First-principles data

Calculations on aqueous silicon–hydrogen bond oxidation in the Si(GeH₃)₃–H cluster model of SiGe with H₂O₂ as the oxidant (stepwise oxidation mechanism, 3 additional explicit waters, etchant concentration 1 mol/L) with r²SCAN-D4/SMD//B3LYP-D4 (remark: this method missed its lab check; in ωB97M-V/SMD it lies below a neighboring minimum, so is no barrier from that side) yield a Gibbs energy of the first transition state relative to the separated reactants (Si-O forms and 2 H transfers, 25 °C) of 83.2 kJ/mol.
With r²SCAN-D4/SMD//B3LYP-D4, we obtain for the wet chemical oxidation of the Si-Ge bond in SiGe (cluster model Si(SiH₃)₂(OH)-GeH₃) by HO₂⁻ in water (stepwise oxidation mechanism, 3 additional explicit waters, etchant concentration 1 mol/L) (remark: this method missed its lab check; in ωB97M-V/SMD it lies below a neighboring minimum, so is no barrier from that side) a Gibbs energy of the first transition state relative to the separated reactants (Si-O forms, 25 °C) of 18.4 kJ/mol.
With LC-ωPBE-D3(BJ)/SMD//B3LYP-D4, we obtain for the aqueous cleavage of the Si-Ge bond of Si(GeH3)3-GeH3 (a cluster model of SiGe) by water (3 further explicit waters, in pure water, direct path with no adduct) (remark: this method missed its lab check; no saddle was found, so a constrained structure stands in for it) a Gibbs energy of the first transition state relative to the separated reactants (Si-O forms, Si-Ge breaks and H transfer, 25 °C) of 155.2 kJ/mol.
Calculations on the aqueous cleavage of the Si-Cl bond of Si(SiH3)3-Cl (a cluster model of silicon after a halogen's etch) by F⁻ (1 further explicit water, etchant at 1 mol/L, associative path) with ωB97M-V/C-PCM//B3LYP-D4 (remark: this method missed its lab check; no saddle was found, so a constrained structure stands in for it; with so few waters the separated reactants lie too high, so the etchant seems too reactive) yield a Gibbs energy of the first transition state relative to the separated reactants (Si-F forms, 25 °C) of 30.7 kJ/mol and a Gibbs energy of the second transition state relative to the separated reactants (Si-Cl breaks, 25 °C) of -46.6 kJ/mol.
With ωB97M-V/SMD//B3LYP-D4, we obtain for the aqueous cleavage of the In-Sb bond of InCl2(H2O)-SbH2 (a cluster model of InSb) by OH⁻ (3 further explicit waters, etchant at 1 mol/L, hydrolysis) (remark: this method missed its lab check; no saddle was found, so a constrained structure stands in for it; includes the metal's uptake of water; the metal may hold too few waters) a Gibbs energy of the first transition state relative to the separated reactants (In-Sb breaks, 25 °C) of 75.2 kJ/mol.
Calculations on the aqueous cleavage of the Si-O bond of Si(OSiH3)2(SiH3)-OSiH3 (a cluster model of silicon's native oxide) by F⁻ (3 further explicit waters, etchant at 1 mol/L, associative path) with LC-ωPBE-D3(BJ)/SMD//B3LYP-D4 (remark: this method missed its lab check; in ωB97M-V/SMD it lies below a neighboring minimum, so is no barrier from that side) yield a Gibbs energy of the first transition state relative to the separated reactants (Si-F forms, 25 °C) of 47.5 kJ/mol.
With ωB97M-V/C-PCM//B3LYP-D4, we obtain for the aqueous cleavage of the Si-N bond of SiF3-NHSiH3 (a cluster model of silicon nitride) by water (helped by HF) (3 further explicit waters, etchant at 1 mol/L, associative path) (remark: this method missed its lab check; in ωB97M-V/SMD it lies below a neighboring minimum, so is no barrier from that side; the vibrations don't confirm a saddle) a Gibbs energy of the first transition state relative to the separated reactants (Si-O forms, 25 °C) of 34.1 kJ/mol.
Calculations on H₃PO₄-assisted hydrolysis of the Ge–Ge bond in the germanium cluster model Ge(GeH₃)(OH)₂-GeH₃ in aqueous solution (3 more waters included explicitly, 1 mol dm⁻³ etchant, proceeds directly with no adduct) with PBE0-D3(BJ)/SMD//B3LYP-D4 (remark: this method missed its lab check; in ωB97M-V/SMD it lies below a neighboring minimum, so is no barrier from that side) yield a Gibbs energy of the first transition state relative to the separated reactants (Ge-O forms, Ge-Ge breaks and H transfer, 25 °C) of 128.8 kJ/mol.
Calculations on HF₂⁻ attack on a GeF₃-SiH₃ cluster representing SiGe with Ge–Si bond rupture in aqueous medium (3 extra explicit H2O, [etchant] = 1 M, associative pathway) with LC-ωPBE-D3(BJ)/SMD//B3LYP-D4 (remark: this method missed its lab check; no saddle was found, so a constrained structure stands in for it) yield a Gibbs energy of the first transition state relative to the separated reactants (Ge-F forms, 25 °C) of 34.4 kJ/mol.
With PBE0-D3(BJ)/SMD//B3LYP-D4, we obtain for aqueous-phase oxidation by the HO₂⁻ anion of the Ge–H bond in SiGe modeled as a Ge(SiH₃)F₂–H cluster (stepwise oxidation mechanism, 3 additional explicit waters, etchant concentration 1 mol/L) (remark: this method missed its lab check; no saddle was found, so a constrained structure stands in for it) a Gibbs energy of the first transition state relative to the separated reactants (Ge-O forms, 25 °C) of 17.1 kJ/mol.
With r²SCAN-D4/SMD//B3LYP-D4, we obtain for the aqueous oxidation of the Si-P bond of SiH2(OH)-PH2 (a cluster model of phosphorus-doped silicon) by H2O2 (3 further explicit waters, etchant at 1 mol/L, multistep oxidation) (remark: this method missed its lab check; in ωB97M-V/SMD it lies below a neighboring minimum, so is no barrier from that side) a Gibbs energy of the first transition state relative to the separated reactants (Si-O forms and H transfer, 25 °C) of 58.1 kJ/mol.
With ωB97M-V/SMD//B3LYP-D4, we obtain for HF attack on a SiH(GeH₃)₂-GeH₃ cluster representing SiGe with Si–Ge bond rupture in aqueous medium (3 extra explicit H2O, [etchant] = 1 M, associative pathway) (remark: this method missed its lab check; in ωB97M-V/SMD it lies below a neighboring minimum, so is no barrier from that side) a Gibbs energy of the first transition state relative to the separated reactants (Si-F forms and 2 H transfers, 25 °C) of 81.5 kJ/mol and a Gibbs energy of the third transition state relative to the separated reactants (H transfer, 25 °C) of 90.3 kJ/mol.
Calculations on the aqueous cleavage of the Si-O bond of Si(OH)2F-OSi(OH)3 (a cluster model of SiO2) by HCl (3 further explicit waters, etchant at 1 mol/L, its parts already together, associative path) with PBE0-D3(BJ)/SMD//B3LYP-D4 (remark: this method missed its lab check; in ωB97M-V/SMD it lies below a neighboring minimum, so is no barrier from that side) yield a Gibbs energy of the first transition state relative to the separated reactants (Si-Cl forms and H transfer, 25 °C) of 73.6 kJ/mol.
Calculations on the reaction in which H₂O₂ oxidizes the Si-Si bond of the silicon model cluster Si(OH)₂F-SiH₃ in water (stepwise oxidation mechanism, 3 additional explicit waters, etchant concentration 1 mol/L) with ωB97M-V/C-PCM//B3LYP-D4 (remark: this method missed its lab check; in ωB97M-V/SMD it lies below a neighboring minimum, so is no barrier from that side) yield a Gibbs energy of the first transition state relative to the separated reactants (Si-O forms and H transfer, 25 °C) of 45.5 kJ/mol.
Calculations on the reaction of aqueous NH₂O⁻ with Si(OSiH₃)₃-H (a cluster model of the native oxide on silicon) that breaks the Si-H bond (3 extra explicit H2O, [etchant] = 1 M, associative pathway) with r²SCAN-D4/SMD//B3LYP-D4 (remark: this method missed its lab check; in ωB97M-V/SMD it lies below a neighboring minimum, so is no barrier from that side) yield a Gibbs energy of the first transition state relative to the separated reactants (Si-O forms, 25 °C) of 27.9 kJ/mol.
With LC-ωPBE-D3(BJ)/SMD//B3LYP-D4, we obtain for the Ge-Ge bond oxidation by aqueous H₂O₂ in wet etching of germanium (modeled as a GeH₂(OH)-GeH₃ cluster) (stepwise oxidation mechanism, 3 additional explicit waters, etchant concentration 1 mol/L) (remark: this method missed its lab check; in ωB97M-V/SMD it lies below a neighboring minimum, so is no barrier from that side) a Gibbs energy of the first transition state relative to the separated reactants (Ge-O forms and 2 H transfers, 25 °C) of 93.7 kJ/mol.
Calculations on OH⁻ attack on a SiF₃-SnH₃ cluster representing SiGeSn with Si–Sn bond rupture in aqueous medium (3 extra explicit H2O, [etchant] = 1 M, associative pathway) with r²SCAN-D4/SMD//B3LYP-D4 (remark: this method missed its lab check; no saddle was found, so a constrained structure stands in for it; in ωB97M-V/SMD it lies below a neighboring minimum, so is no barrier from that side) yield a Gibbs energy of the first transition state relative to the separated reactants (Si-O forms and H transfer, 25 °C) of 31.5 kJ/mol.
With ωB97M-V/C-PCM//B3LYP-D4, we obtain for the aqueous cleavage of the Si-F bond of SiH(SiH3)2-F (a cluster model of silicon after a halogen's etch) by OH⁻ (3 further explicit waters, etchant at 1 mol/L, associative path) (remark: this method missed its lab check; in ωB97M-V/SMD it lies below a neighboring minimum, so is no barrier from that side) a Gibbs energy of the first transition state relative to the separated reactants (Si-O forms and 2 H transfers, 25 °C) of 31.1 kJ/mol.
Calculations on Ge-Ge bond cleavage by HF in the germanium cluster model Ge(GeH₃)F₂-GeH₃ in water (3 more waters included explicitly, 1 mol dm⁻³ etchant, proceeds directly with no adduct) with ωB97M-V/C-PCM//B3LYP-D4 (remark: this method missed its lab check; the vibrations don't confirm a saddle) yield a Gibbs energy of the first transition state relative to the separated reactants (Ge-F forms, Ge-Ge breaks and 2 H transfers, 25 °C) of 155.3 kJ/mol.
Calculations on the aqueous cleavage of the Si-Ge bond of Si(GeH3)2F-GeH3 (a cluster model of SiGe) by F⁻ (3 further explicit waters, etchant at 1 mol/L, associative path) with ωB97M-V/SMD//B3LYP-D4 (remark: this method missed its lab check; no saddle was found, so a constrained structure stands in for it; in ωB97M-V/SMD it lies below a neighboring minimum, so is no barrier from that side) yield a Gibbs energy of the first transition state relative to the separated reactants (Si-F forms, 25 °C) of 32.2 kJ/mol and a Gibbs energy of the third transition state relative to the separated reactants (Si-O forms, 25 °C) of 44.1 kJ/mol.
Calculations on H₂O₂ oxidation of the Si–H bond of the Si model cluster Si(SiH₃)₂F–H in water (stepwise oxidation mechanism, 3 additional explicit waters, etchant concentration 1 mol/L) with DLPNO-CCSD(T)/CBS//B3LYP-D4 plus ωB97M-V/SMD solvation (remark: this method missed its lab check; in ωB97M-V/SMD it lies below a neighboring minimum, so is no barrier from that side) yield a Gibbs energy of the first transition state relative to the separated reactants (Si-O forms and H transfer, 25 °C) of 50.4 kJ/mol.
With ωB97M-V/SMD//B3LYP-D4, we obtain for the splitting of the Ge-Ge bond by aqueous F⁻ in the GeH₂(GeH₃)-GeH₃ cluster representing germanium (3 more waters included explicitly, 1 mol dm⁻³ etchant, proceeds directly with no adduct) (remark: this method missed its lab check; no saddle was found, so a constrained structure stands in for it) a Gibbs energy of the first transition state relative to the separated reactants (Ge-F forms and Ge-Ge breaks, 25 °C) of 140.3 kJ/mol.
Calculations on the wet chemical oxidation of the Si-Ge bond in SiGe (cluster model Si(GeH₃)₂F-GeH₃) by HO₂⁻ in water (stepwise oxidation mechanism, 3 additional explicit waters, etchant concentration 1 mol/L) with ωB97M-V/SMD//B3LYP-D4 (remark: this method missed its lab check; no saddle was found, so a constrained structure stands in for it) yield a Gibbs energy of the first transition state relative to the separated reactants (Si-O forms, 25 °C) of 26.7 kJ/mol.
Calculations on the aqueous-phase reaction of water with SiH₂(OH)–OSiH₃ (hydrogen silsesquioxane cluster model) that breaks the Si–O bond (in neat water with 3 additional explicit waters, associative route) with r²SCAN-D4/SMD//B3LYP-D4 (remark: this method missed its lab check; in ωB97M-V/SMD it lies below a neighboring minimum, so is no barrier from that side) yield a Gibbs energy of the first transition state relative to the separated reactants (Si-O forms and 2 H transfers, 25 °C) of 62.4 kJ/mol and a Gibbs energy of the second transition state relative to the separated reactants (Si-O breaks and H transfer, 25 °C) of 63.5 kJ/mol.
With LC-ωPBE-D3(BJ)/SMD//B3LYP-D4, we obtain for the aqueous cleavage of the Ge-O bond of GeH3-OH by HF (3 further explicit waters, etchant at 1 mol/L, associative path) (remark: this method missed its lab check; in ωB97M-V/SMD it lies below a neighboring minimum, so is no barrier from that side) a Gibbs energy of the first transition state relative to the separated reactants (Ge-F forms and 2 H transfers, 25 °C) of 64.0 kJ/mol and a Gibbs energy of the second transition state relative to the separated reactants (2 H transfers, 25 °C) of 63.6 kJ/mol.
With ωB97M-V/SMD//B3LYP-D4, we obtain for the aqueous cleavage of the Si-C bond of Si(OH)3-CH3 (a cluster model of a low-k organosilicate) by water (3 further explicit waters, in pure water, associative path) (remark: this method missed its lab check; in ωB97M-V/SMD it lies below a neighboring minimum, so is no barrier from that side) a Gibbs energy of the first transition state relative to the separated reactants (Si-O forms and 2 H transfers, 25 °C) of 111.6 kJ/mol.
Calculations on Si(OH)₃–OSi(OH)₃ + H₃O⁺(aq) (Si–O acid hydrolysis, SiO₂ cluster model) (2 extra explicit H2O, [etchant] = 1 M, associative pathway) with ωB97M-V/SMD//B3LYP-D4 (remark: this method missed its lab check; in ωB97M-V/SMD it lies below a neighboring minimum, so is no barrier from that side; probably too high, as the hydronium must stay beside the bond) yield a Gibbs energy of the first transition state relative to the separated reactants (Si-O forms and H transfer, 25 °C) of 74.9 kJ/mol.
Calculations on the cleavage of the SiHF-Si backbond by OH⁻ in water on an edge of the H-capped Si10 cage model of Si(100) (3 extra explicit H2O, [etchant] = 1 M, associative pathway) with LC-ωPBE-D3(BJ)/SMD//B3LYP-D4 (remark: this method missed its lab check; in ωB97M-V/SMD it lies below a neighboring minimum, so is no barrier from that side) yield a Gibbs energy of the first transition state relative to the separated reactants (Si-O forms and 2 H transfers, 25 °C) of 41.2 kJ/mol.
Calculations on HF attack on Si(CH₂SiH₃)₂F-CH₂SiH₃ (a cluster representing SiC or SiCO) in water leading to Si–C cleavage (3 extra explicit H2O, [etchant] = 1 M, associative pathway) with PBE0-D3(BJ)/SMD//B3LYP-D4 (remark: this method missed its lab check; in ωB97M-V/SMD it lies below a neighboring minimum, so is no barrier from that side) yield a Gibbs energy of the first transition state relative to the separated reactants (Si-F forms and 2 H transfers, 25 °C) of 62.6 kJ/mol.
With r²SCAN-D4/SMD//B3LYP-D4, we obtain for the aqueous cleavage of the Ge-Si bond of GeH-Si at a corner of a ten-atom cage cut from silicon and capped with H, as on a (111) face, with Si elsewhere (a cluster model of SiGe) by OH⁻ (3 further explicit waters, etchant at 1 mol/L, direct path with no adduct) (remark: this method missed its lab check; no saddle was found, so a constrained structure stands in for it) a Gibbs energy of the first transition state relative to the separated reactants (Ge-O forms, Ge-Si breaks and H transfer, 25 °C) of 126.4 kJ/mol.
Calculations on the aqueous scission of the tin–oxygen bond in Sn(OH)₂F-OSn(OH)₃ (a molecular model for SnO₂) by HF in the presence of H₃O⁺ (reactants plus 3 explicit H2O, preformed etchant complex conc. 1 M, incoming group attaches to the metal first) with ωB97M-V/C-PCM//B3LYP-D4 (remark: this method missed its lab check; the vibrations don't confirm a saddle; includes the metal's uptake of water; the metal may hold too few waters; forms with a further bridge, which can be much lower, were left out) yield a Gibbs energy of the first transition state relative to the separated reactants (Sn-F forms and 2 H transfers, 25 °C) of -94.5 kJ/mol.
With ωB97M-V/SMD//B3LYP-D4, we obtain for H₂PO₄⁻ attack on a Si(OSiH₃)₂F-OSiH₃ cluster representing SiO₂ with Si–O bond rupture in aqueous medium (3 extra explicit H2O, [etchant] = 1 M, associative pathway) (remark: this method missed its lab check; in ωB97M-V/SMD it lies below a neighboring minimum, so is no barrier from that side) a Gibbs energy of the first transition state relative to the separated reactants (Si-O forms, 25 °C) of 30.7 kJ/mol.